Simulation summary

Within r²SCAN, YSc2MgO (space group P4/mmm, tetragonal) is found to have an interband ε2 (3 eV) of 9.9 and an interband ε2 (5 eV) of 5.9.
W3O8 (space group P2/c) was studied in r²SCAN+U, where its elastic constant (C44) equals 26.2 GPa, its elastic constant (C55) equals 39.9 GPa, its elastic constant (C66) equals 56.0 GPa, its elastic constant (C15) equals 8.8 GPa, its elastic constant (C25) equals 5.7 GPa and its elastic constant (C35) equals 11.8 GPa.
HfSnS4 (space group P2/m) was studied in r²SCAN+rVV10, where its formation energy equals -1.1 eV per atom.
SrGeOSe2 (space group P2_12_12_1, orthorhombic) was studied in r²SCAN, where its mean Bader charge (Sr) equals 1.59 e, its mean Bader charge (Ge) equals 1.69 e, its mean Bader charge (O) equals -1.33 e and its mean Bader charge (Se) equals -0.97 e.
Zr2Ru5Si2Sb (space group P4/mbm, tetragonal) was studied in r²SCAN, where its nearest neighbours (Ru–Si) equals 2.37 Å, its nearest neighbours (Ru–Sb) equals 2.73 Å and its nearest neighbours (Zr–Si) equals 2.77 Å.
BaCu2SiSe4 (space group I222, orthorhombic) was studied in r²SCAN+rVV10, where its gap slope with pressure equals -112 meV/GPa, its calculated gap slope with log volume equals 3.59 eV, its calculated least direct gap slope with log volume equals 3.59 eV and its hydrostatic bulk modulus equals 32.2 GPa.
V5Mo3 (space group P4/mmm) was studied in r²SCAN, where its electrons per atom (filled shells, V 3d) equals 3.9, its band centre from the Fermi level (filled shells, V 3d) equals -1.46 eV, its electrons per atom (filled shells, Mo 4d) equals 5.4 and its band centre from the Fermi level (filled shells, Mo 4d) equals -2.14 eV.
NiVTe2 (space group Pmna, orthorhombic) was studied in r²SCAN+rVV10, where its volume equals 22 Å³ per atom.
SrNi2Rh (space group R-3m, rhombohedral) was studied in r²SCAN, where its absorption of a small sphere in water (400 to 700 nm) equals 14 μm²/μm³ and its absorption of a small sphere in water (700 to 1350 nm) equals 2.9 μm²/μm³.
Within r²SCAN, La2Cu4InSn3 (space group P-4m2, tetragonal) is found to have a mean Bader basin volume (La) of 23.4 Å³, a mean Bader basin volume (Cu) of 17.2 Å³, a mean Bader basin volume (In) of 22.6 Å³ and a mean Bader basin volume (Sn) of 25.1 Å³.
Ag2FeF6 (space group C2/m) was studied in r²SCAN+U, where its mean Bader charge (Ag) equals 1.05 e, its mean Bader charge (Fe) equals 2.15 e and its mean Bader charge (F) equals -0.71 e.
K3LiV2Cl9 (space group C2/m, monoclinic) was studied in r²SCAN+U, where its nearest neighbours (V–Cl) equals 2.38 Å, its nearest neighbours (Li–Cl) equals 2.52 Å and its nearest neighbours (K–Cl) equals 3.40 Å.